* excess carbon atom in a-W2N, averaged over the simulated samples, no tunneling contribution: r2SCAN + harmonic transition-state theory (remark: not checked against measurements; the glass itself settled at a site, which makes this unsure; a most stable site has a host atom moved to another place, and a lower one may have been missed; for H in metallic glasses such barriers are mostly above the measured ones; a learned potential made the glass; may be off by several orders of magnitude) log10 of the diffusivity in m²/s (25 °C) -57.3, log10 of the diffusivity in m²/s (100 °C) -47.1, log10 of the diffusivity in m²/s (400 °C) -29.0
* RhSi (space group Pnma), Br migration by the interstitial mechanism, at rest Br takes a site of Si and pushes that atom out, in the fastest direction, along [010]: PBEsol + harmonic transition-state theory on rescaled r2SCAN geometries and vibrations (remark: not checked against measurements; the lowest interstitial has a host atom off its site, which may take a high barrier to reach; the small cell strains the interstitial, raising its energy; the small cell strains the saddle, raising its energy; a lower path may have been missed; most of the impurity would be trapped at vacancies, so a measured diffusivity would be lower) log10 of the diffusivity in m²/s (100 °C) -31.8, log10 of the diffusivity in m²/s (400 °C) -20.8, log10 of the diffusivity in m²/s (800 °C) -15.7, activation energy of diffusion (Arrhenius slope at 400 °C) 1.84 eV, log10 of the diffusion prefactor D0 in m²/s (400 °C) -7.0
* wolfram (W) (space group Pm-3n), Cl interstitial migration: r2SCAN + harmonic transition-state theory (remark: not checked against measurements; most of the impurity would be trapped at vacancies, so a measured diffusivity would be lower) log10 of the diffusivity in m²/s (100 °C) -19.8, log10 of the diffusivity in m²/s (400 °C) -13.6, log10 of the diffusivity in m²/s (800 °C) -10.7, activation energy of diffusion (Arrhenius slope at 400 °C) 1.03 eV, log10 of the diffusion prefactor D0 in m²/s (400 °C) -5.8
* trimolybdenum silicide (Mo3Si) (space group Pm-3n), Ar interstitial migration: RPBE + harmonic transition-state theory on rescaled r2SCAN geometries and vibrations (remark: not checked against measurements; the small cell strains the interstitial, raising its energy; most of the impurity would be trapped at vacancies, so a measured diffusivity would be lower) log10 of the diffusivity in m²/s (100 °C) -12.2, log10 of the diffusivity in m²/s (400 °C) -9.7, log10 of the diffusivity in m²/s (800 °C) -8.6, activation energy of diffusion (Arrhenius slope at 400 °C) 0.41 eV, log10 of the diffusion prefactor D0 in m²/s (400 °C) -6.7
* NbAl3 (space group I4/mmm), B migration by the interstitial mechanism, in the slowest direction, nearly isotropic: r2SCAN + harmonic transition-state theory (remark: not checked against measurements) log10 of the diffusivity in m²/s (100 °C) -37.5, log10 of the diffusivity in m²/s (400 °C) -23.0, log10 of the diffusivity in m²/s (800 °C) -16.5, activation energy of diffusion (Arrhenius slope at 400 °C) 2.33 eV, log10 of the diffusion prefactor D0 in m²/s (400 °C) -5.6
* ruthenium monosilicide (RuSi) (space group Pm-3m), He interstitial migration: RPBE + harmonic transition-state theory on rescaled r2SCAN geometries and vibrations (remark: not checked against measurements; the barrier differs much at the rougher settings that chose the path; most of the impurity would be trapped at vacancies, so a measured diffusivity would be lower) log10 of the diffusivity in m²/s (100 °C) -11.8, log10 of the diffusivity in m²/s (400 °C) -9.4, log10 of the diffusivity in m²/s (800 °C) -8.3, activation energy of diffusion (Arrhenius slope at 400 °C) 0.40 eV, log10 of the diffusion prefactor D0 in m²/s (400 °C) -6.4
* TiC (space group Fm-3m), He migration by the interstitial mechanism, at rest He takes a site of C and pushes that atom out: r2SCAN + harmonic transition-state theory (remark: not checked against measurements; most of the impurity would be trapped at vacancies, so a measured diffusivity would be lower; reaching this path from the most stable site may cost more) log10 of the diffusivity in m²/s (100 °C) -23.2, log10 of the diffusivity in m²/s (400 °C) -16.4, log10 of the diffusivity in m²/s (800 °C) -13.3, activation energy of diffusion (Arrhenius slope at 400 °C) 1.12 eV, log10 of the diffusion prefactor D0 in m²/s (400 °C) -8.0
* tantalum disilicide (TaSi2) (space group P6222), S interstitial migration, stable site: S in place of Si, Si pushed out, slowest path inside the (001) plane: PBEsol + harmonic transition-state theory on rescaled r2SCAN geometries and vibrations (remark: not checked against measurements; one saddle of the network is mostly a move of host atoms, with an assumed prefactor; most of the impurity would be trapped at vacancies, so a measured diffusivity would be lower; reaching this path from the most stable site may cost more) log10 of the diffusivity in m²/s (100 °C) -16.7, log10 of the diffusivity in m²/s (400 °C) -12.3, log10 of the diffusivity in m²/s (800 °C) -10.4, activation energy of diffusion (Arrhenius slope at 400 °C) 0.70 eV, log10 of the diffusion prefactor D0 in m²/s (400 °C) -7.1
* NbN (space group P-6m2), F migration by the interstitial mechanism, in the slowest direction, within the (001) plane: RPBE + harmonic transition-state theory on rescaled r2SCAN geometries and vibrations (remark: not checked against measurements) log10 of the diffusivity in m²/s (100 °C) -58.0, log10 of the diffusivity in m²/s (400 °C) -34.7, log10 of the diffusivity in m²/s (800 °C) -23.9, activation energy of diffusion (Arrhenius slope at 400 °C) 3.88 eV, log10 of the diffusion prefactor D0 in m²/s (400 °C) -5.7
* zirconium disilicide (ZrSi2) (space group Cmcm), He interstitial migration, fastest direction: [001]: RPBE + harmonic transition-state theory on rescaled r2SCAN geometries and vibrations (remark: not checked against measurements; most of the impurity would be trapped at vacancies, so a measured diffusivity would be lower; reaching this path from the most stable site may cost more) log10 of the diffusivity in m²/s (100 °C) -22.7, log10 of the diffusivity in m²/s (400 °C) -15.3, log10 of the diffusivity in m²/s (800 °C) -11.7, activation energy of diffusion (Arrhenius slope at 400 °C) 1.25 eV, log10 of the diffusion prefactor D0 in m²/s (400 °C) -6.0
* an extra B atom in amorphous TiN, mean over cells, no tunneling: PBEsol + harmonic transition-state theory on rescaled r2SCAN geometries and vibrations (remark: not checked against measurements; the glass itself settled at a site, which makes this unsure; a most stable site has a host atom moved to another place, and a lower one may have been missed; an unconverged hop may be higher; for H in metallic glasses such barriers are mostly above the measured ones; a learned potential made the glass; may be off by several orders of magnitude) log10 of the diffusivity in m²/s (25 °C) -48.3, log10 of the diffusivity in m²/s (100 °C) -40.0, log10 of the diffusivity in m²/s (400 °C) -25.2
* excess oxygen atom in a-Ti42Si8N50, averaged over the simulated samples, no tunneling contribution: r2SCAN + harmonic transition-state theory (remark: not checked against measurements; the glass itself settled at a site, which makes this unsure; a saddle's energy may be too low, if the glass itself settled; a most stable site has a host atom moved to another place, and a lower one may have been missed; for H in metallic glasses such barriers are mostly above the measured ones; a learned potential made the glass; may be off by several orders of magnitude) log10 of the diffusivity in m²/s (25 °C) -60.2, log10 of the diffusivity in m²/s (100 °C) -49.4, log10 of the diffusivity in m²/s (400 °C) -30.3
* RuTi (space group Pm-3m), Cl migration by the interstitial mechanism: r2SCAN+rVV10 + harmonic transition-state theory on rescaled r2SCAN geometries and vibrations (remark: not checked against measurements; most of the impurity would be trapped at vacancies, so a measured diffusivity would be lower) log10 of the diffusivity in m²/s (100 °C) -23.7, log10 of the diffusivity in m²/s (400 °C) -16.0, log10 of the diffusivity in m²/s (800 °C) -12.4, activation energy of diffusion (Arrhenius slope at 400 °C) 1.29 eV, log10 of the diffusion prefactor D0 in m²/s (400 °C) -6.3
* NiSi (space group Pnma), P migration by the interstitial mechanism, at rest P takes a site of Si and pushes that atom out, in the fastest direction, along [010]: r2SCAN + harmonic transition-state theory (remark: not checked against measurements; the lowest interstitial has a host atom off its site, which may take a high barrier to reach; in the undisturbed crystal it would dissolve less, bind to vacancies much more strongly and perhaps move faster; one saddle of the network is mostly a move of host atoms, with an assumed prefactor; most of the impurity would be trapped at vacancies, so a measured diffusivity would be lower; reaching this path from the most stable site may cost more) log10 of the diffusivity in m²/s (100 °C) -29.3, log10 of the diffusivity in m²/s (400 °C) -19.5, log10 of the diffusivity in m²/s (800 °C) -14.9, activation energy of diffusion (Arrhenius slope at 400 °C) 1.64 eV, log10 of the diffusion prefactor D0 in m²/s (400 °C) -7.3
* Nb4N3 (space group I4/mmm), F interstitial migration, resting configuration: F on an N site, N pushed out, direction of fastest diffusion, weak anisotropy: PBEsol + harmonic transition-state theory on rescaled r2SCAN geometries and vibrations (remark: not checked against measurements; the lowest interstitial has a host atom off its site, which may take a high barrier to reach; most of the impurity would be trapped at vacancies, so a measured diffusivity would be lower) log10 of the diffusivity in m²/s (100 °C) -50.5, log10 of the diffusivity in m²/s (400 °C) -31.0, log10 of the diffusivity in m²/s (800 °C) -22.0, activation energy of diffusion (Arrhenius slope at 400 °C) 3.23 eV, log10 of the diffusion prefactor D0 in m²/s (400 °C) -6.8
* moly disilicide (MoSi2) (space group I4/mmm), H interstitial migration, over-barrier hopping only, D_min direction [001]: RPBE + harmonic transition-state theory on rescaled r2SCAN geometries and vibrations (remark: not checked against measurements) log10 of the diffusivity in m²/s (100 °C) -15.6, log10 of the diffusivity in m²/s (400 °C) -11.0, log10 of the diffusivity in m²/s (800 °C) -8.9, activation energy of diffusion (Arrhenius slope at 400 °C) 0.76 eV, log10 of the diffusion prefactor D0 in m²/s (400 °C) -5.3
* Os (space group P63/mmc), C migration by the interstitial mechanism, in the fastest direction, along [001]: r2SCAN+rVV10 + harmonic transition-state theory on rescaled r2SCAN geometries and vibrations (remark: the same calculation in r2SCAN missed its lab check on diffusivities) log10 of the diffusivity in m²/s (100 °C) -25.5, log10 of the diffusivity in m²/s (400 °C) -16.9, log10 of the diffusivity in m²/s (800 °C) -13.0, activation energy of diffusion (Arrhenius slope at 400 °C) 1.42 eV, log10 of the diffusion prefactor D0 in m²/s (400 °C) -6.3
* molybdenum mononitride (MoN) (space group Pnma), Cl interstitial migration, ground state Cl_N with the N atom pushed out, slow axis [001]: r2SCAN+rVV10 + harmonic transition-state theory on rescaled r2SCAN geometries and vibrations (remark: not checked against measurements; the small cell strains the interstitial, raising its energy; the small cell strains the saddle, raising its energy; an unconverged hop may be higher; a lower path may have been missed; most of the impurity would be trapped at vacancies, so a measured diffusivity would be lower) log10 of the diffusivity in m²/s (100 °C) -75.8, log10 of the diffusivity in m²/s (400 °C) -44.9, log10 of the diffusivity in m²/s (800 °C) -30.6, activation energy of diffusion (Arrhenius slope at 400 °C) 5.14 eV, log10 of the diffusion prefactor D0 in m²/s (400 °C) -6.4
* excess oxygen atom in a-Ta4N5, averaged over the simulated samples, no tunneling contribution: RPBE + harmonic transition-state theory on rescaled r2SCAN geometries and vibrations (remark: not checked against measurements; a most stable site has a host atom moved to another place, and a lower one may have been missed; a lower path may have been missed; for H in metallic glasses such barriers are mostly above the measured ones; a learned potential made the glass; may be off by several orders of magnitude) log10 of the diffusivity in m²/s (25 °C) -61.6, log10 of the diffusivity in m²/s (100 °C) -50.5, log10 of the diffusivity in m²/s (400 °C) -31.0
* pentatitanium trisilicide (Ti5Si3) (space group P63/mcm), Br interstitial migration, slowest diffusion direction, parallel to the (001) plane: r2SCAN+rVV10 + harmonic transition-state theory on rescaled r2SCAN geometries and vibrations (remark: not checked against measurements; one saddle of the network is mostly a move of host atoms, with an assumed prefactor) log10 of the diffusivity in m²/s (100 °C) -96.8, log10 of the diffusivity in m²/s (400 °C) -55.9, log10 of the diffusivity in m²/s (800 °C) -36.9, activation energy of diffusion (Arrhenius slope at 400 °C) 6.79 eV, log10 of the diffusion prefactor D0 in m²/s (400 °C) -5.1
* niobium diboride (NbB2) (space group P6/mmm), Cl interstitial migration, slowest diffusion direction, parallel to the (001) plane: r2SCAN + harmonic transition-state theory (remark: not checked against measurements; the real crystal is probably full of vacancies, unlike this ideal one; the small cell strains the interstitial, raising its energy; the small cell strains the saddle, raising its energy; most of the impurity would be trapped at vacancies, so a measured diffusivity would be lower) log10 of the diffusivity in m²/s (100 °C) -17.1, log10 of the diffusivity in m²/s (400 °C) -12.6, log10 of the diffusivity in m²/s (800 °C) -10.5, activation energy of diffusion (Arrhenius slope at 400 °C) 0.75 eV, log10 of the diffusion prefactor D0 in m²/s (400 °C) -6.9
* tantalum(III) nitride (TaN) (space group P-6m2), Br interstitial migration, stable site: Br in place of N, N pushed out, slowest path inside the (001) plane: r2SCAN+rVV10 + harmonic transition-state theory on rescaled r2SCAN geometries and vibrations (remark: not checked against measurements; the small cell strains the interstitial, raising its energy; the small cell strains the saddle, raising its energy; a lower path may have been missed; most of the impurity would be trapped at vacancies, so a measured diffusivity would be lower; reaching this path from the most stable site may cost more) log10 of the diffusivity in m²/s (100 °C) -88.7, log10 of the diffusivity in m²/s (400 °C) -52.2, log10 of the diffusivity in m²/s (800 °C) -35.2, activation energy of diffusion (Arrhenius slope at 400 °C) 6.07 eV, log10 of the diffusion prefactor D0 in m²/s (400 °C) -6.7
* Ta (space group P42/mnm), C migration by the interstitial mechanism, in the fastest direction, nearly isotropic: RPBE + harmonic transition-state theory on rescaled r2SCAN geometries and vibrations (remark: the same calculation in r2SCAN missed its lab check on diffusivities) log10 of the diffusivity in m²/s (100 °C) -18.7, log10 of the diffusivity in m²/s (400 °C) -12.9, log10 of the diffusivity in m²/s (800 °C) -10.3, activation energy of diffusion (Arrhenius slope at 400 °C) 0.95 eV, log10 of the diffusion prefactor D0 in m²/s (400 °C) -5.8
* excess oxygen atom in a-Ta50C25N25, averaged over the simulated samples, no tunneling contribution: RPBE + harmonic transition-state theory on rescaled r2SCAN geometries and vibrations (remark: not checked against measurements; a saddle's energy may be too low, if the glass itself settled; a most stable site has a host atom moved to another place, and a lower one may have been missed; mostly host atoms move at a saddle, so the prefactor is poor; for H in metallic glasses such barriers are mostly above the measured ones; a learned potential made the glass; may be off by several orders of magnitude) log10 of the diffusivity in m²/s (25 °C) -46.8, log10 of the diffusivity in m²/s (100 °C) -38.7, log10 of the diffusivity in m²/s (400 °C) -24.4
* iridium(IV) oxide (IrO2) (space group P42/mnm), C interstitial migration, in its stable configuration C displaces O and occupies its site, along [001], where diffusion is fastest: r2SCAN+rVV10 + harmonic transition-state theory on rescaled r2SCAN geometries and vibrations (remark: not checked against measurements; most of the impurity would be trapped at vacancies, so a measured diffusivity would be lower) log10 of the diffusivity in m²/s (100 °C) -30.6, log10 of the diffusivity in m²/s (400 °C) -20.0, log10 of the diffusivity in m²/s (800 °C) -15.1, activation energy of diffusion (Arrhenius slope at 400 °C) 1.75 eV, log10 of the diffusion prefactor D0 in m²/s (400 °C) -6.9
* excess boron atom in a-Ta4N5, averaged over the simulated samples, no tunneling contribution: PBEsol + harmonic transition-state theory on rescaled r2SCAN geometries and vibrations (remark: not checked against measurements; a most stable site has a host atom moved to another place, and a lower one may have been missed; the chain of hops may not join up in DFT; for H in metallic glasses such barriers are mostly above the measured ones; a learned potential made the glass; may be off by several orders of magnitude) log10 of the diffusivity in m²/s (25 °C) -54.6, log10 of the diffusivity in m²/s (100 °C) -45.0, log10 of the diffusivity in m²/s (400 °C) -27.8
* tantalum heminitride (Ta2N) (space group P-31m), C interstitial migration, ground state C_N with the N atom pushed out, slow axis [001]: r2SCAN+rVV10 + harmonic transition-state theory on rescaled r2SCAN geometries and vibrations (remark: not checked against measurements; the lowest interstitial has a host atom off its site, which may take a high barrier to reach; in the undisturbed crystal it would dissolve less, bind to vacancies more strongly and perhaps move faster; reaching this path from the most stable site may cost more) log10 of the diffusivity in m²/s (100 °C) -57.2, log10 of the diffusivity in m²/s (400 °C) -34.4, log10 of the diffusivity in m²/s (800 °C) -23.9, activation energy of diffusion (Arrhenius slope at 400 °C) 3.78 eV, log10 of the diffusion prefactor D0 in m²/s (400 °C) -6.1
* niobium disilicide (NbSi2) (space group P6222), H interstitial migration, over-barrier hopping only, along [001], where diffusion is fastest: RPBE + harmonic transition-state theory on rescaled r2SCAN geometries and vibrations (remark: not checked against measurements) log10 of the diffusivity in m²/s (100 °C) -12.3, log10 of the diffusivity in m²/s (400 °C) -9.4, log10 of the diffusivity in m²/s (800 °C) -7.9, activation energy of diffusion (Arrhenius slope at 400 °C) 0.51 eV, log10 of the diffusion prefactor D0 in m²/s (400 °C) -5.6
* Al (space group Fm-3m), P migration by the interstitial mechanism: PBEsol + harmonic transition-state theory on rescaled r2SCAN geometries and vibrations (remark: not checked against measurements; the barrier differs much at the rougher settings that chose the path; most of the impurity would be trapped at vacancies, so a measured diffusivity would be lower) log10 of the diffusivity in m²/s (100 °C) -9.9, log10 of the diffusivity in m²/s (400 °C) -8.9, log10 of the diffusivity in m²/s (800 °C) -8.5, activation energy of diffusion (Arrhenius slope at 400 °C) 0.16 eV, log10 of the diffusion prefactor D0 in m²/s (400 °C) -7.7
* titanium carbosilicide (Ti3SiC2) (space group P63/mmc), O interstitial migration, direction of highest diffusivity, parallel to the (001) plane, at equilibrium O replaces one C and pushes it off its site: RPBE + harmonic transition-state theory on rescaled r2SCAN geometries and vibrations (remark: not checked against measurements; the lowest interstitial has a host atom off its site, which may take a high barrier to reach; most of the impurity would be trapped at vacancies, so a measured diffusivity would be lower; reaching this path from the most stable site may cost more) log10 of the diffusivity in m²/s (100 °C) -21.1, log10 of the diffusivity in m²/s (400 °C) -14.6, log10 of the diffusivity in m²/s (800 °C) -11.6, activation energy of diffusion (Arrhenius slope at 400 °C) 1.07 eV, log10 of the diffusion prefactor D0 in m²/s (400 °C) -6.6